First-principles data

crystal  space group  system  functional  result
Zn<sub>3</sub>SeS<sub>2</sub>(010) slab  Cc, monoclinic  -  r²SCAN  surface energy 0.47 J/m2
TaHf<sub>5</sub>C<sub>4</sub>  C2/m, monoclinic  H at infinite dilution  r²SCAN  heat of solution of H on C's site -0.91 eV; heat of solution of H on C's site at saturation 0.12 eV; change of volume by one atom of H on C's site -0.7 Å³
benitoite-type BaSi<sub>4</sub>O<sub>9</sub>  -  -  an optimally tuned hybrid (PBE-based, with a spin-orbit correction)  calculated excess of the least direct gap over the band gap, by the optimally tuned hybrid 0.21 eV
Cu7Ga  Fm-3m  -  r²SCAN  density 9.06 g/cm³; energy above competing phases 3 meV/atom; cohesive energy 3.82 eV/atom; states at Fermi level 0.25 per eV per atom
MoTe<sub>16</sub>Se<sub>7</sub>O<sub>56</sub>(20-1) slab  Cm, monoclinic  -  r2SCAN+rVV10  surface energy 0.35 J/m2
GaSrSiH(11-20) slab  P3m1, trigonal  -  r2SCAN+rVV10  ionization potential 3.95 eV
InCuNi<sub>2</sub>(311) slab  Fm-3m, cubic  no spin  r²SCAN  surface energy 1.73 J/m2
PdMgGd  P-62m, hexagonal  -  r²SCAN  shear modulus 23 GPa; Young's modulus 62 GPa
HfSb  Cmcm, orthorhombic  -  r²SCAN  shear modulus 64 GPa; Young's modulus 159 GPa
chalcopyrite ZnSiAs2  I-42d  (100) surface  r2SCAN+rVV10  surface energy 1.05 J/m2
1T-nickel ditelluride  P-3m1, trigonal  -  r2SCAN+rVV10  barrier to sliding 7.45 meV/Å²; barrier to sliding, at the harder gap if there are two 7.45 meV/Å²
Rb16MnFe15F48  Fmmm  -  r2SCAN+U  shear modulus 32 GPa; Young's modulus 84 GPa
La<sub>6</sub>P<sub>5</sub>  C2/m, monoclinic  -  r2SCAN+rVV10  density 5.04 g/cm³; energy above competing phases -10 meV/atom; cohesive energy 5.58 eV/atom; states at Fermi level 0.42 per eV per atom
Sn<sub>3</sub>Ag<sub>3</sub>Ge<sub>2</sub>P<sub>6</sub>  I-43m, cubic  -  r²SCAN  volume 22.3 Å³/atom
kesterite-type ZnAg<sub>2</sub>GeS<sub>4</sub>  -  -  r2SCAN+rVV10  magnetic moment 0.00 μB/atom
Cu6ZnIn  Pmm2  -  r²SCAN  magnetic moment 0.00 μB/atom